{"compound": "(CH3)3CNH2* on Mo(321)", "method": "rev-vdW-DF2", "shortest bond from adsorbate N to surface Mo [Å]": 2.29, "C-C bond length within the adsorbate [Å]": 1.53, "C-N bond length within the adsorbate [Å]": 1.50}
{"compound": "clean β-Mo2N(001) with an adsorbed N atom", "system": "coverage 0.69 per nm²", "method": "vdW-DF2", "remark": "the surface is metastable, as it has a lower form", "shortest bond from adsorbate N to surface Mo [Å]": 2.15}